Calculated properties

crystal; space group; case; theory; result
Ga3Ru; P42/mnm, tetragonal; hole-type charge carriers; HSE06 + SOC; "S at carrier concentration 1e+18 cm⁻³ and T = 600 K 574 uV/K; S at carrier concentration 1e+19 cm⁻³ and T = 600 K 378 uV/K; S at carrier concentration 1e+20 cm⁻³ and T = 600 K 193 uV/K; S at carrier concentration 1e+21 cm⁻³ and T = 600 K 83 uV/K"
AuSbF6; Fm-3m, cubic; n-type carriers; HSE06 + SOC; "S at carrier concentration 1e+18 cm⁻³ and T = 600 K -495 uV/K; S at carrier concentration 1e+19 cm⁻³ and T = 600 K -299 uV/K; S at carrier concentration 1e+20 cm⁻³ and T = 600 K -124 uV/K"